1. RuF4 adsorbed on Al-terminated RuAl(100): detailed balance with unit sticking on optB88-vdW//rev-vdW-DF2 (remark: the same calculation in rev-vdW-DF2 missed its lab check on binding energies) log₁₀ of the desorption rate coefficient in s⁻¹ at 200 °C -72.0, log₁₀ of the desorption rate coefficient in s⁻¹ at 300 °C -56.2, log₁₀ of the desorption rate coefficient in s⁻¹ at 400 °C -45.1
2. cymene adsorbed on Ru(10-15), cymene: p-cymene: detailed balance with unit sticking on r2SCAN+rVV10//rev-vdW-DF2 (remark: the same calculation in rev-vdW-DF2 missed its lab check on binding energies) log₁₀ of the desorption rate coefficient in s⁻¹ at 200 °C -16.9, log₁₀ of the desorption rate coefficient in s⁻¹ at 300 °C -10.5, log₁₀ of the desorption rate coefficient in s⁻¹ at 400 °C -6.1
3. SiBr3I adsorbed on Si-terminated tetragonal MoSi2(112): detailed balance with unit sticking on r2SCAN+rVV10//rev-vdW-DF2 (remark: the same calculation in rev-vdW-DF2 missed its lab check on binding energies; an adsorbate has partly split) log₁₀ of the desorption rate coefficient in s⁻¹ at 200 °C 7.7, log₁₀ of the desorption rate coefficient in s⁻¹ at 300 °C 9.1, log₁₀ of the desorption rate coefficient in s⁻¹ at 400 °C 10.1
4. IrCl(CO)3 adsorbed on Si-terminated IrSi(011) (axes b < a < c): detailed balance with unit sticking on optB88-vdW//rev-vdW-DF2 (remark: the same calculation in rev-vdW-DF2 missed its lab check on binding energies; some starts fell apart, so it may be short-lived) log₁₀ of the desorption rate coefficient in s⁻¹ at 200 °C -12.0, log₁₀ of the desorption rate coefficient in s⁻¹ at 300 °C -6.8, log₁₀ of the desorption rate coefficient in s⁻¹ at 400 °C -3.2
5. I(ads) on HfSi(210) (Si termination, cell axes b < c < a): detailed balance with unit sticking on RPBE//rev-vdW-DF2 (remark: the same calculation in rev-vdW-DF2 missed its lab check on binding energies) log₁₀ of the desorption rate coefficient in s⁻¹ at 200 °C -12.0, log₁₀ of the desorption rate coefficient in s⁻¹ at 300 °C -7.5, log₁₀ of the desorption rate coefficient in s⁻¹ at 400 °C -4.3
6. Mo(C6H6)2(ads) on Mo3Si(110) with Si termination: detailed balance with unit sticking on optB88-vdW//rev-vdW-DF2 (remark: the same calculation in rev-vdW-DF2 missed its lab check on binding energies) log₁₀ of the desorption rate coefficient in s⁻¹ at 200 °C 5.4, log₁₀ of the desorption rate coefficient in s⁻¹ at 300 °C 7.2, log₁₀ of the desorption rate coefficient in s⁻¹ at 400 °C 8.5
7. SiH2Cl2_ads on rhodium (211): detailed balance with unit sticking on rev-vdW-DF2 (remark: this method missed its lab check on binding energies) log₁₀ of the desorption rate coefficient in s⁻¹ at 200 °C 7.3, log₁₀ of the desorption rate coefficient in s⁻¹ at 300 °C 8.8, log₁₀ of the desorption rate coefficient in s⁻¹ at 400 °C 9.8
8. 1,3-cyclohexadiene adsorbed on Mo(111), chd: 1,3-cyclohexadiene: detailed balance with unit sticking on rev-vdW-DF2 (remark: this method missed its lab check on binding energies) log₁₀ of the desorption rate coefficient in s⁻¹ at 200 °C -8.6, log₁₀ of the desorption rate coefficient in s⁻¹ at 300 °C -4.0, log₁₀ of the desorption rate coefficient in s⁻¹ at 400 °C -0.8
9. SiCl4(ads) on Mo5Si3(110) with Si termination: detailed balance with unit sticking on rev-vdW-DF2 (remark: this method missed its lab check on binding energies) log₁₀ of the desorption rate coefficient in s⁻¹ at 200 °C 12.0, log₁₀ of the desorption rate coefficient in s⁻¹ at 300 °C 12.6, log₁₀ of the desorption rate coefficient in s⁻¹ at 400 °C 12.9
10. Al(C2H5)F2(ads) on RhAl(110) with Al/Rh termination: detailed balance with unit sticking on RPBE//rev-vdW-DF2 (remark: the same calculation in rev-vdW-DF2 missed its lab check on binding energies) log₁₀ of the desorption rate coefficient in s⁻¹ at 200 °C 7.2, log₁₀ of the desorption rate coefficient in s⁻¹ at 300 °C 9.1, log₁₀ of the desorption rate coefficient in s⁻¹ at 400 °C 10.3
11. SiHCl3_ads on cobalt (0001): detailed balance with unit sticking on optB88-vdW//rev-vdW-DF2 (remark: the same calculation in rev-vdW-DF2 missed its lab check on binding energies; some starts fell apart, so it may be short-lived) log₁₀ of the desorption rate coefficient in s⁻¹ at 200 °C 10.8, log₁₀ of the desorption rate coefficient in s⁻¹ at 300 °C 11.6, log₁₀ of the desorption rate coefficient in s⁻¹ at 400 °C 12.1
12. CH2CHI_ads on platinum (111): detailed balance with unit sticking on optB88-vdW//rev-vdW-DF2 (remark: the same calculation in rev-vdW-DF2 missed its lab check on binding energies) log₁₀ of the desorption rate coefficient in s⁻¹ at 200 °C -3.8, log₁₀ of the desorption rate coefficient in s⁻¹ at 300 °C 0.0, log₁₀ of the desorption rate coefficient in s⁻¹ at 400 °C 2.6
13. Cu(dmap)2 adsorbed on Al-terminated θ-CuAl2(001), dmap: 1-dimethylamino-2-propoxide: detailed balance with unit sticking on optB88-vdW//rev-vdW-DF2 (remark: the same calculation in rev-vdW-DF2 missed its lab check on binding energies) log₁₀ of the desorption rate coefficient in s⁻¹ at 200 °C -31.5, log₁₀ of the desorption rate coefficient in s⁻¹ at 300 °C -22.7, log₁₀ of the desorption rate coefficient in s⁻¹ at 400 °C -16.6
14. SiO(ads) on CoAl(110) with Al/Co termination: detailed balance with unit sticking on optB88-vdW//rev-vdW-DF2 (remark: the same calculation in rev-vdW-DF2 missed its lab check on binding energies) log₁₀ of the desorption rate coefficient in s⁻¹ at 200 °C -11.7, log₁₀ of the desorption rate coefficient in s⁻¹ at 300 °C -6.8, log₁₀ of the desorption rate coefficient in s⁻¹ at 400 °C -3.4
15. (CH3)2NNH2 adsorbed on Cu(111): detailed balance with unit sticking on rev-vdW-DF2 (remark: this method missed its lab check on binding energies) log₁₀ of the desorption rate coefficient in s⁻¹ at 200 °C 8.6, log₁₀ of the desorption rate coefficient in s⁻¹ at 300 °C 10.1, log₁₀ of the desorption rate coefficient in s⁻¹ at 400 °C 11.1
16. PH3(ads) on NiSi(111) with Ni/Si termination: detailed balance with unit sticking on rev-vdW-DF2 (remark: this method missed its lab check on binding energies) log₁₀ of the desorption rate coefficient in s⁻¹ at 200 °C 8.1, log₁₀ of the desorption rate coefficient in s⁻¹ at 300 °C 9.4, log₁₀ of the desorption rate coefficient in s⁻¹ at 400 °C 10.3
17. cyclic C(CH3)CH2CH2CH2CH adsorbed on the Ir(211) surface: detailed balance with unit sticking on RPBE//rev-vdW-DF2 (remark: the same calculation in rev-vdW-DF2 missed its lab check on binding energies) log₁₀ of the desorption rate coefficient in s⁻¹ at 200 °C 9.1, log₁₀ of the desorption rate coefficient in s⁻¹ at 300 °C 10.6, log₁₀ of the desorption rate coefficient in s⁻¹ at 400 °C 11.7
18. AlCl3(ads) on Al3Sc(111) with Al/Sc termination: detailed balance with unit sticking on r2SCAN+rVV10//rev-vdW-DF2 (remark: the same calculation in rev-vdW-DF2 missed its lab check on binding energies) log₁₀ of the desorption rate coefficient in s⁻¹ at 200 °C -3.1, log₁₀ of the desorption rate coefficient in s⁻¹ at 300 °C 0.1, log₁₀ of the desorption rate coefficient in s⁻¹ at 400 °C 2.4
19. C2H4 on the Si/Ti-terminated C54 TiSi2(131) surface (a < b < c setting): detailed balance with unit sticking on RPBE//rev-vdW-DF2 (remark: the same calculation in rev-vdW-DF2 missed its lab check on binding energies) log₁₀ of the desorption rate coefficient in s⁻¹ at 200 °C 11.0, log₁₀ of the desorption rate coefficient in s⁻¹ at 300 °C 12.1, log₁₀ of the desorption rate coefficient in s⁻¹ at 400 °C 12.8
20. CH3NH2(ads) on CoSi2(110) with Co/Si termination: detailed balance with unit sticking on rev-vdW-DF2 (remark: this method missed its lab check on binding energies) log₁₀ of the desorption rate coefficient in s⁻¹ at 200 °C 4.9, log₁₀ of the desorption rate coefficient in s⁻¹ at 300 °C 6.9, log₁₀ of the desorption rate coefficient in s⁻¹ at 400 °C 8.3
21. CH3CH(CH3)NCCH2(ads) on NiAl(110) with Al/Ni termination: detailed balance with unit sticking on rev-vdW-DF2 (remark: this method missed its lab check on binding energies) log₁₀ of the desorption rate coefficient in s⁻¹ at 200 °C 0.1, log₁₀ of the desorption rate coefficient in s⁻¹ at 300 °C 3.4, log₁₀ of the desorption rate coefficient in s⁻¹ at 400 °C 5.7
22. IrCl(CO)3 adsorbed on Al/Ir-terminated IrAl(110): detailed balance with unit sticking on RPBE//rev-vdW-DF2 (remark: the same calculation in rev-vdW-DF2 missed its lab check on binding energies; some starts fell apart, so it may be short-lived) log₁₀ of the desorption rate coefficient in s⁻¹ at 200 °C 4.9, log₁₀ of the desorption rate coefficient in s⁻¹ at 300 °C 7.4, log₁₀ of the desorption rate coefficient in s⁻¹ at 400 °C 9.0
23. Al(N(CH3)2)(CH3)2 on the Al-terminated Al3Ti(110) surface: detailed balance with unit sticking on rev-vdW-DF2 (remark: this method missed its lab check on binding energies; some starts fell apart, so it may be short-lived) log₁₀ of the desorption rate coefficient in s⁻¹ at 200 °C 2.3, log₁₀ of the desorption rate coefficient in s⁻¹ at 300 °C 5.2, log₁₀ of the desorption rate coefficient in s⁻¹ at 400 °C 7.3
24. Al(CH3CH(CH2)CH3)2Cp adsorbed on Al-terminated γ-TiAl(110): detailed balance with unit sticking on rev-vdW-DF2 (remark: this method missed its lab check on binding energies; some starts fell apart, so it may be short-lived) log₁₀ of the desorption rate coefficient in s⁻¹ at 200 °C 10.8, log₁₀ of the desorption rate coefficient in s⁻¹ at 300 °C 12.3, log₁₀ of the desorption rate coefficient in s⁻¹ at 400 °C 13.3